(001)-oriented Nd2Sc13Hf15N30 surface (C2/m) | r2SCAN | surface energy γ 2.31 J/m^2
La2MnTaO6 (P21/c), (10-1) surface | r2SCAN | surface energy γ 0.82 J/m^2
(010)-oriented AlHfTaN4 surface (P2_1/c) | r2SCAN | surface energy γ 1.97 J/m^2
(101)-oriented Cu2ZnSe2 surface (P-4m2) | r2SCAN (remark: perhaps lowered by a distortion) | surface energy γ 0.26 J/m^2
(010)-oriented LiBa3BiTe2 surface (Cmce) | r2SCAN+rVV10 | surface energy γ 0.43 J/m^2
(01-12)-oriented MoB4 surface (P-3m1) | r2SCAN+rVV10 | surface energy γ 3.22 J/m^2
(131)-oriented Gd2GaHf3N3 surface (Cmcm) | r2SCAN | surface energy γ 1.71 J/m^2
(001)-oriented Ti5CN4 surface (I4/m) | r2SCAN | surface energy γ 1.58 J/m^2
(101)-oriented Zr3NbMoMnGe3 surface (P2_12_12_1) | r2SCAN | surface energy γ 2.02 J/m^2
(210)-oriented Ba4NbBi4 surface (P4_2/nmc) | r2SCAN+rVV10 | surface energy γ 0.49 J/m^2
(01-15)-oriented Sc4Al2N3 surface (P-3m1) | r2SCAN | surface energy γ 1.35 J/m^2
(211)-oriented Mg3B2N4 surface (I2_13) | r2SCAN | surface energy γ 1.33 J/m^2
(001)-oriented Ta3WNi2 surface (Fmm2), spin-unpolarized | r2SCAN | surface energy γ 3.08 J/m^2
(331)-oriented IrCuBe2 surface (Fm-3m) | r2SCAN | surface energy γ 2.14 J/m^2
(02-21)-oriented MnAlI3 surface (R-3) | r2SCAN+U+rVV10 | surface energy γ 0.08 J/m^2
(001)-oriented Ta3Co2Hg2 surface (I4/mmm) | r2SCAN | surface energy γ 0.74 J/m^2
(103)-oriented La9Pt26B10 surface (I4/mmm) | r2SCAN | surface energy γ 1.51 J/m^2
(001)-oriented Be11Al2Si11P24 surface (P1) | r2SCAN (remark: may be polar) | surface energy γ 1.17 J/m^2
(101)-oriented TiMnAl surface (Imma) | r2SCAN | surface energy γ 1.77 J/m^2
(0001)-oriented Mg3Se2I2 surface (R-3m) | r2SCAN | surface energy γ 0.02 J/m^2
(100)-oriented TiCoGa4Al surface (P4/mmm), spin-unpolarized | r2SCAN+rVV10 | surface energy γ 1.48 J/m^2
Er2RhAs2 (P63/mmc), (0001) surface | r2SCAN+rVV10 | surface energy γ 1.40 J/m^2
(110)-oriented InGaN2 surface (Pna2_1) | r2SCAN | surface energy γ 1.70 J/m^2
(210)-oriented CaLaAlSiO6 surface (F-43m) | r2SCAN | surface energy γ 1.75 J/m^2